Simulation summary

compound	symmetry	case	theory	remark	result
thermal ALD of Ir on Ir(100) from Ir(acac)(CO)2, then O2, then H2	-	doses: 10 Pa for 2 s then 100 Pa for 10 s then 100 Pa for 10 s, with 5 s purges, acac: acetylacetonate	a mean-field microkinetic model on r²SCAN+rVV10//rev-vdW-DF2 (worse than guessing on published processes)	this model missed its lab check; the model has no sink for the precursor's carbon, so any that stays limits growth; self-limited growth	net Ir gain per ALD cycle at a substrate temperature of 100 °C 1.9 atoms/nm²; net Ir gain per ALD cycle at a substrate temperature of 200 °C 2.7 atoms/nm²; net Ir gain per ALD cycle at a substrate temperature of 300 °C 2.5 atoms/nm²; net Ir gain per ALD cycle at a substrate temperature of 400 °C 2.3 atoms/nm²
second intermediate in the aqueous cleavage of the Si-N bond of Si(OH)2F-NHSiH3 (a cluster model of silicon nitride) by F⁻ with NH4⁺	-	3 further explicit waters, etchant at 1 mol/L, its parts already together, associative path; at this point: adduct	ωB97M-V/SMD//B3LYP-D4	-	WBI of the Si–N bond to the leaving group 0.39; IAO partial charge of the central Si 1.94 e; leaving-nitrogen IAO charge -0.94 e
α-cristobalite SiO2(101) surface with 4.9 single silanol groups per nm²	-	O atom (in C4H12NO3Si; bonded to 2 O) of the adsorbed product of the step O-SiH2(NEt2)* + O3 → O-SiH(NEt2)(OOOH)* (earlier: SiH2(NEt2)2 binds at O-H and loses NEt2 as HNEt2), coverage 0.61 per nm²	HSE06 ΔSCF on r²SCAN+rVV10 geometries	its lab check passed, but had no case like this; the product may have lower forms; less sure, as electrons probably drifted into a level that the hole pulls down	BE(O 1s) relative to E_vac of the surface prior to adsorption (single-line experimental calibration) 541.25 eV; ΔBE(O 1s) vs. the substrate peak 3.30 eV
dissociation of NbCl5* into NbCl4* and Cl* on the Si-terminated NbSi2(10-12) surface precovered with 13.7 Si atoms/nm²	-	1.53 nm² cell	harmonic transition-state theory on optB88-vdW//rev-vdW-DF2	the same calculation in rev-vdW-DF2 missed its lab check on clean surfaces' barriers; the layer has a lower arrangement that the search missed; the surface itself rearranges; may be too fast, as any rise to the separated fragments isn't counted	reactive sticking coefficient at 300 °C (log10) 0.0
Al2Se3 monolayer (α-In2Se3 prototype)	-	in a form with sixfold metals and the middle anion off-centre, on the polar form's lattice	r2SCAN	not checked against measurements	energy relative to the polar phase 173.68 meV per 5-atom cell
Ni2Si	No. 62	Co2Si-type structure, axes b < a < c, in shear on (010) along [001], other stresses relaxed	RPBE	not checked against measurements	critical engineering shear strain at the stress peak 17.5 %
initially bare 4H-SiC(11-20), after adsorbing 3.7 HCl per nm²	-	1.07 nm² cell	r²SCAN+rVV10	from a provisional projection	initial-state average ICOHP of the back bonds to Si left unbroken, for surface C that gains 1 added H neighbors -8.53 eV; ⟨ICOHP⟩ of intact C–Si backbonds, after modification, surface C with 1 added H -7.32 eV
quartz-type GeO2	-	Al(Ge) defect, net spin 2 μB at charge +1 and 1 μB at charge 0, in a metastable form at charge 0	HSE06 + one-dimensional multiphonon theory	the carrier changes its orbital on the way; near or past the s-wave limit, so it only shows fast capture; such values missed their lab check badly, and real capture can be far faster	hole-capture cross section of the 0 charge state at room temperature, direct multiphonon process 1.4e-14 cm²; hole-capture cross section of the 0 charge state at 150 K, direct multiphonon process 2e-14 cm²; hole-capture cross section of the 0 charge state at 450 K, direct multiphonon process 1.1e-14 cm²; hole capture coefficient C_p at room temperature by direct multiphonon capture, initial charge state 0 5e-08 cm³/s; activation energy of the hole capture cross section near 300 K for charge state 0 -0.01 eV
the reaction Co(iPr-amd)2* + H* → Co(iPr-amd)* + HiPr-amd* on Co/Si-terminated CoSi(100) precovered with 10.2 H per nm²	-	1.56 nm² cell, HiPr-amd: N,N'-diisopropylacetamidine, iPr-amd: N,N'-diisopropylacetamidinate	optB88-vdW//rev-vdW-DF2	the same calculation in rev-vdW-DF2 missed its lab check on clean surfaces' barriers; close to its periodic image, so may depend on the cell's size; the barrier may be far too high, as the path may not begin at the reactant's lowest pose	activation energy relative to the separately adsorbed reactants 1.63 eV
gas-phase ion-pair formation e⁻ + BCl2(iPr-amd) → BCl2⁻ + iPr-amd⁺ (rearranged) + e⁻	-	iPr-amd: N,N'-diisopropylacetamidinato	PBE0-D3(BJ)//ωB97X-D3(BJ)	not checked against measurements	thermochemical threshold E_th(0 K) 9.73 eV
theta-Al2O3	-	H(i)–Si(Al) center, charge 0, C1 symmetry, local vibrational mode: the highest of 3, mainly a stretch of Si-H	r2SCAN	-	Δω_harm (H→D at the defect) -631.3 cm-1; H/D wavenumber ratio in the harmonic approximation on deuteration of the defect 1.397
Co(CH3N(CH3)CH2CHN(CH3)CH3)Cl2(ads) on Co(0001)	-	-	r²SCAN+rVV10//rev-vdW-DF2	the same calculation in rev-vdW-DF2 missed its lab check; some starts fell apart, so it may be short-lived	ΔE_form, energy zero set by solid Co and CH4, NH3, HCl and H2 gases 3.35 eV
reaction ZrCp2Cl2(g) + 5 SiHCl3(g) + 5 H2(g) → ZrSi2(s) + 3 SiCl4(g) + 5 C2H4(g) + 5 HCl(g)	-	-	rev-vdW-DF2	this method missed its lab check, putting depositions too far uphill	ZPE-uncorrected reaction energy (electronic energies only) 5.42 eV; free energy of reaction, ΔG_r, at 200 °C and a partial pressure of 1 bar for each gas 4.18 eV; free energy of reaction, ΔG_r, at 300 °C and a partial pressure of 1 bar for each gas 3.81 eV; free energy of reaction, ΔG_r, at 400 °C and a partial pressure of 1 bar for each gas 3.46 eV
6-atom In cluster on clean TiSi2(001) in the C54 structure	-	unreacted with the surface	r²SCAN+rVV10	this method missed its lab check; the thin slab distorts; the surface is metastable, as it has a lower form	energy of the non-flat (heaped or upright) geometry referenced to the flat-lying geometry -0.02 eV
otherwise unpassivated Ge(001)-(2×1)	-	reaction SiH2Cl* → SiHCl* + H* (decomposition of an adsorbed fragment; the group's H moves to a surface Ge atom that is bonded to its site, and its Si atom bonds to a surface Ge atom that is bonded to its site) at neighbouring atoms of two dimers in one row (Ge-SiH2Cl and Ge-Cl), 2.56 nm² cell	HSE06-D3(BJ)//r²SCAN+rVV10	not checked against measurements; the reference surface relaxed to a lower form	energy of reaction to the product, lowest-energy site found -0.06 eV
ordered Hf0.5Zr0.5O2	No. 65	F(O) defect, on the 4g site with 1 Hf + 2 Zr neighbours at a mean 2.10 Å	HSE06	a lower state may be missing; a charge may not be stable; the host's gap may be too narrow; this method missed its lab check	(1+/0) thermodynamic transition level below the conduction band edge 0.25 eV
PtAl2	Fm-3m	fluorite-type structure, in shear on (111) along [11-2], other stresses relaxed	RPBE	-	Cauchy shear stress τ under 1.4% shear deformation 0.49 GPa; Cauchy shear stress τ under 3.5% shear deformation 1.25 GPa; Cauchy shear stress τ under 7% shear deformation 2.66 GPa; Cauchy shear stress τ under 10.5% shear deformation 4.29 GPa; Cauchy shear stress τ under 14% shear deformation 5.64 GPa
F guest atoms at the symmetric (20-21)[1-210] tilt boundary of hcp Ru	-	substituting for Ru, 4.18 solute atoms per nm²	r2SCAN	the solute changed the boundary's structure	d_min(F-Ru) 2.22 Å; shortest fluorine-fluorine distance 2.70 Å; Bader charge on the fluorine solute -0.72 e; expansion normal to the boundary relative to the clean boundary -0.13 Å
Ge-Ge scission by OH⁻(aq) (Ge model cluster: Ge(OH)2F-GeH3)	-	3 further explicit waters, etchant at 1 mol/L, associative path	LC-ωPBE-D3(BJ)/SMD//B3LYP-D4	this method missed its lab check; the change with temperature is unreliable; ωB97M-V's barriers for Ge and SiGe are far above those from measured etch rates	log10 of the Eyring rate constant per bond (s⁻¹) at 80 °C and 1 M etchant -2.3
diamond cubic Si	Fd-3m	Te on Si's site next to a vacancy of Si, charge 0, spin 1, about C3v symmetry, nucleus: Te with 3 Si at 2.60 Å, part of the defect, 3.53 Å from the atom with the most spin	r²SCAN on HSE06 geometries	the ground state is unsure; the isotropic part lacks core polarization; in a test radical the isotropic part was over 25% off the all-electron value	Fermi contact hyperfine coupling of ¹²⁵Te 37.8 MHz; anisotropic ¹²⁵Te hyperfine constant b (A∥ = a + 2b) -3.38 MHz
non-crystalline In–Ga–Zn oxide with [In]:[Ga]:[Zn] = 2:3:1	-	In atom (bonded to 5 O at 2.10 to 2.20 Å), defect-free, quenched sample 7	r2SCAN	such values missed their lab check, which had only other elements; a learned potential made the glass	¹¹⁵In quadrupolar coupling constant C_Q 201 MHz; quadrupolar asymmetry parameter η_Q 0.22
YAl3N4	No. 8	B(i) defect, an ordered alloy	DD-RSH-CAM	a lower state may be missing; the guest may have taken a host atom's site; a charge may not be stable; this method missed its lab check	(3+/2+) thermodynamic transition level above the valence band edge 3.00 eV; (3+/2+) thermodynamic transition level below the conduction band edge 1.26 eV
amorphous In-Ga mixed oxide with a molar In-to-Ga ratio of 1:5	-	O atom (of a hydroxyl; neighbours Ga at 1.84 Å (which has 4 O), In at 2.10 Å (6 O); H at 0.987 Å; 0.99 Å from the defect) at interstitial H (charge -1; as a hydroxyl; nearest metals Ga at 2.2 Å, In at 2.6 Å, Ga at 2.8 Å, Ga at 2.8 Å and Ga at 3.1 Å)	LAK ΔSCF on r²SCAN geometries	a learned potential made the glass; metals trap two of the electrons, and in HSE06 such forms are almost never as stable as charge +1; includes a lasting rearrangement of the glass; without the cell's charged background, about 0.2 eV higher per unit of positive charge	oxygen 1s core-level binding energy minus its mean value in the film without defects 0.63 eV
amorphous In-Zn mixed oxide with a molar In-to-Zn ratio of 1:2	-	O atom (neighbours Zn at 1.92 Å (which has 4 O), Zn at 1.94 Å (3 O), Zn at 2.05 Å (4 O), In at 2.14 Å (6 O); 2.52 Å from the defect) at an O vacancy (charge 0; the missing O was bonded to 2 In and 2 Zn; nearest metals Zn at 1.7 Å, In at 1.8 Å, In at 2.1 Å, Zn at 2.9 Å and Zn at 3.5 Å)	r²SCAN with a full core hole	such values missed their lab check; a learned potential made the glass; it may ionize in a larger cell	E_onset(with defect) − E_onset(without defect) for the same atom's O K-edge absorption -0.25 eV; ΔE_centroid (O K-edge XAS, relative to the same atom without the defect) -0.23 eV